Calculated properties

r2SCAN+D3(BJ)-ATM+SOC gives the (11-20) surface of SrPdSb (P-6m2) (4.5 Å film) a density of states within about 0.2 eV of the Fermi energy of 0.943 states/eV per atom.
r²SCAN gives NbMo6 (R-3m) a density of states within about 0.2 eV of the Fermi energy of 0.488 states/eV per atom.
PET-OMat-S (machine-learned potential) gives Pd2Si (Fm-3m) a v$_L$ (polycrystal) of 4.894 km/s, a polycrystalline shear wave velocity of 2.037 km/s and a Debye temperature Θ$_D$ from the average sound velocity of 274.3 K. Measurements on Pd2Si (P-62m) find a Debye temperature of 337 K (calorimetric, low-temperature specific heat).
HSE predicts that the Y$_2$AuSi$_2$ (100) surface (P4/mbm) (10.2 Å thick layer) has a density of states within about 0.2 eV of the Fermi energy of 0.319 states/eV per atom.
PET-MAD-S 1.6 (machine-learned potential) predicts that a neutral Ag self-interstitial (Ag$_\text{i}$) in Ag$_5$Cu$_2$ (I4/mmm) (35-atom host supercell, Ag-rich regime) has a formation energy E$_f$ of 2.26 eV.
GGA-PBEsol predicts that Al at the Sn position (AlSn) in La$_5$Sn$_2$O$_{12}$ (C2/m) (1 out of 4) has a density of states within about 0.4 eV of the Fermi energy of 0.837 states/eV per atom.
r²SCAN gives a neutral Rb monovacancy (VRb) in Rb$_2$KAt$_3$ (P$\bar{3}$m1) (24-atom host supercell) a total magnetic moment per cell of 0.976 μB and a max. atomic spin moment m$_s$ of 0.127 μB.
MACE-MPA-0 (machine-learned potential) predicts that MnPt7Ge2 (I4/mmm) has a Hill shear modulus of 53.00 GPa, a Hill-averaged Young's modulus of 145.1 GPa, an elastic modulus C$_{11}$ of 260.7 GPa, an elastic modulus C$_{12}$ of 174.3 GPa, an elastic modulus C$_{13}$ of 160.0 GPa and an elastic modulus C$_{33}$ of 188.9 GPa.
GGA-PBEsol predicts that Si at the Al position (SiAl) (site 3 of 3) in ScAlN$_2$ (C2/m) (1 out of 8) has a substitution energy E$_{sub}$ of 1.57 eV.
r²SCAN predicts that the SrCo$_2$GeN (100) surface (Cmcm) (5.8 Å thick layer) has a density of states within about 0.2 eV of the Fermi energy of 0.728 states/eV per atom.
optB88-vdW gives Ti at the Ta position (TiTa) in TaNb$_5$As$_2$P$_4$ (P1) (1 out of 4) (remark: doubtful: it includes the strain energy of another functional's geometry) a substitution energy E$_{sub}$ of -0.29 eV.
HSE gives the BaMg$_3$ (0001) surface (P6$_3$/mmc) (8.1 Å thick layer) a calculated energy band gap of 0.00 eV.
GGA-PBEsol predicts that Y5Ir4Pd (P4/mmm) has a density of states within about 0.4 eV of the Fermi energy of 0.474 states/eV per atom.
GGA-PBEsol predicts that the Sc$_2$SbBi (010) surface (Pbcm) (7.2 Å thick layer) has a surface energy of 0.91 J/m².
r²SCAN predicts that a freestanding sheet of NbSn$_3$S$_8$ (C2/m) (layer count 1) has a density of states within about 0.2 eV of the Fermi energy of 0.164 states/eV per atom.
r2SCAN+SOC predicts that a neutral Ag monovacancy (VAg) (site 2 of 3) in Sc$_6$IrAg$_5$ (Immm) (supercell size: 24 atoms, reference: pure elements) (remark: doubtful: it includes the strain energy of another functional's geometry) has a formation energy E$_f$ of 1.09 eV.
r²SCAN predicts that TaNb$_3$N$_4$ (Imm2) has a density of states within about 0.4 eV of the Fermi energy of 0.109 states/eV per atom.
GGA-PBEsol predicts that the (001) surface of Ca3MgIn (Cmcm) (5.4 Å film) has a work function Φ of 2.86 eV.
HSE predicts that Ag at the Au position (AgAu) (next to 12 Pd) in Pd$_8$Au$_3$ (C2/m) (1 out of 9) (remark: doubtful: the cells may differ in a second way, such as a distortion that only some of them made, so their differences needn't come from the stated change) has a density of states within about 0.4 eV of the Fermi energy of 0.916 states/eV per atom.
rVV10 gives a freestanding sheet of CoTeS (P3m1) (layer count 1) an E$_f$ of -0.14 eV/atom.
rSCAN gives Cd at the In position (CdIn) (site 3 of 5) in In$_5$Al$_2$P$_7$ (P1) (1 out of 10) (remark: doubtful: it includes the strain energy of another functional's geometry) a substitution energy E$_{sub}$ of 1.24 eV.
HSE predicts that the InAlAsSb (11$\bar{2}$0) surface (R3m) (8.6 Å thick layer) has a calculated energy band gap of 1.46 eV.
HSE predicts that Ba at the Cs position (BaCs) in CsKPdH$_4$ (I$\bar{4}$m2) (1 out of 4) has a calculated largest E$_g$ near the Fermi energy of 3.392 eV and a calculated E$_{LUMO}$ − E$_{HOMO}$ of 0.000 eV.
r2SCAN+SOC predicts that the (100) surface of BaZn2Sb2 (P4/nmm) (7.6 Å film) has a work function Φ of 3.69 eV.
r2SCAN+SOC gives Cd at the Ga position (CdGa) (8-fold site) in Y$_2$Pt$_4$NiGa$_3$ (C222) (1 out of 9) (remark: doubtful: it includes the strain energy of another functional's geometry) a substitution energy E$_{sub}$ of 0.94 eV.
GGA-PBEsol gives La$_6$MoO$_{12}$ (R$\bar{3}$) a static dielectric constant ε$_0$ of 29.5.
HSE gives the TaNb$_4$CN$_4$ (110) surface (I4mm) (4.4 Å thick layer) (remark: doubtful: it includes the strain energy of another functional's geometry) a surface energy of 1.34 J/m².
WC predicts that the (001) surface of Nb4Ru (C2/m) (8.5 Å film) has a density of states within about 0.2 eV of the Fermi energy of 0.984 states/eV per atom.
HSE gives vacancy-ordered double perovskite rubidium hexabromopalladate (Fm$\bar{3}$m) a calculated smallest valence-to-conduction band gap at the same k-point of 1.652 eV.
r²SCAN gives Ga substituting for Co (site 5 of 7) in Co7NiSiGe3 (Pm) (1 in 14) a density of states within about 0.4 eV of the Fermi energy of 0.512 states/eV per atom, a spin polarization near E$_F$ of -28.82 %, a total magnetic moment per cell of 12.95 μB and a max. atomic spin moment m$_s$ of 1.470 μB.
GAM gives a neutral Co-on-Li antisite in LiCoPO4 (C2/c) (42-atom cell, from the pure elements) (remark: doubtful: it includes the strain energy of another functional's geometry) a formation energy E$_f$ of 3.70 eV.
r2SCAN+D3(BJ)-ATM predicts that Zr3Zn4In2 (C2/m) has a density of states within about 0.2 eV of the Fermi energy of 0.399 states/eV per atom.